DFT results

pristine TiN(100), tetrakis(dimethylamido)molybdenum adsorbed on a full inhibitor layer of acetic acid (bound by AcOH → C2H3O2* + ½ H2; 5.6 per nm²), A = 1.78 nm² per cell; transition-state theory on optB88-vdW//r2SCAN+rVV10 (remark: not checked against measurements; its electronic state is in doubt; with estimated vibrations); decadic logarithm of the molecular desorption rate constant in s⁻¹ at 150 °C 11.3; decadic logarithm of the molecular desorption rate constant in s⁻¹ at 250 °C 12.7